We ran ωB97M-V//ωB97X-D3(BJ) on gaseous MoCp2(OMe)2 (name: bis(cyclopentadienyl)dimethoxomolybdenum) (remark: a ground state's spin is unsure) and found that its Mo 4d character of the excess-electron orbital in the rearranged anion is 62 %, its O 2p character of the excess-electron orbital in the rearranged anion is 18 %, its C 2p character of the excess-electron orbital in the rearranged anion is 15 % and its rms radius of the added electron's orbital after rearrangement of the anion is 1.8 angstrom.